Relaxed structures from a DFT study of the reaction MoO2Cl2* + Si* → MoO2Cl* + SiCl* on Si-terminated Mo3Si(110) precovered with 8.9 Si per nm²

They can include metastable forms and reference structures, such as a clean host or a free molecule. Learned potentials proposed many of the starting structures, and made any amorphous part.

A slab (Mo48Si36), relaxed in rev-vdW-DF2 with the first 32 atoms held:
84
Lattice="11.9807 0 0 -3.9936 11.2955 0 0 0 25" pbc="T T F"
Si 5.99 0 6
Si 9.984 1.412 6
Si 1.997 2.824 6
Si 5.99 4.236 6
Si -1.997 5.648 6
Si 1.997 7.06 6
Si 5.99 8.472 6
Si -1.997 9.884 6
Mo 0.499 0.706 6.865
Mo 3.494 0.706 6.865
Mo -0.499 3.53 6.865
Mo 8.486 3.53 6.865
Mo 4.493 6.354 6.865
Mo 7.488 6.354 6.865
Mo 0.499 9.178 6.865
Mo 3.494 9.178 6.865
Mo 7.987 0.706 7.729
Mo 5.99 2.118 7.729
Mo 3.994 3.53 7.729
Mo 1.997 4.942 7.729
Mo 0 6.354 7.729
Mo -1.997 7.766 7.729
Mo 7.987 9.178 7.729
Mo 5.99 10.589 7.729
Mo 1.498 2.118 8.594
Mo 10.483 2.118 8.594
Mo 6.489 4.942 8.594
Mo 9.485 4.942 8.594
Mo 2.496 7.766 8.594
Mo 5.491 7.766 8.594
Mo -1.498 10.589 8.594
Mo 1.498 10.589 8.594
Si 0.01 0.003 9.438
Si 3.997 1.409 9.439
Si 7.994 2.827 9.448
Si -0.005 4.231 9.45
Si 3.985 5.663 9.447
Si 7.981 7.06 9.44
Si 0.006 8.48 9.434
Si 3.991 9.877 9.427
Mo 6.532 0.747 10.309
Mo 9.46 0.66 10.309
Mo 5.462 3.486 10.288
Mo 2.517 3.588 10.291
Mo 1.454 6.311 10.322
Mo -1.472 6.396 10.318
Mo -2.534 9.139 10.319
Mo 6.541 9.225 10.307
Mo 2.017 0.74 11.13
Mo -0.012 2.105 11.15
Mo 7.98 4.947 11.141
Mo 5.968 6.328 11.138
Mo 0.004 10.611 11.142
Mo 9.983 3.536 11.15
Mo 4.003 7.779 11.165
Mo 2.004 9.187 11.183
Mo 4.473 2.06 12.065
Mo 7.58 2.205 12.071
Mo 0.353 4.872 12.132
Mo 3.513 5.021 12.078
Mo 8.443 7.618 12.109
Mo -0.433 7.905 12.07
Mo 4.433 10.45 12.065
Mo 7.567 10.706 12.123
Si 2.085 2.96 12.739
Si 6.116 8.542 12.748
Si 6.078 0.15 12.774
Si 9.903 1.337 12.774
Si 5.901 4.111 12.751
Si -1.985 5.689 12.799
Si 1.887 6.907 12.796
Si -2.08 9.8 12.77
Si 3.325 0.453 13.64
Si 0.886 0.959 13.639
Si 0.684 9.57 13.627
Si -0.527 3.048 13.676
Si 8.488 3.908 13.681
Si 7.118 6.101 13.655
Si 4.677 6.603 13.661
Si 3.245 8.704 13.674
Si 6.112 10.528 14.226
Si -0.076 6.354 14.29
Si -2.076 7.778 14.281
Si 3.735 10.885 14.639
